Calculated properties

crystal, symmetry, system, theory, local magnetic moment on Mn [μB]
Cu, Fm-3m, "Mn solute atom at the (111) surface, substitutional Mn on a first-layer Cu site at the base of the {100}-microfaceted (A) step of unreconstructed (557), terrace width 12.4 Å, Mn spacing 7.6 Å along the step", DFT-PBEsol, 3.7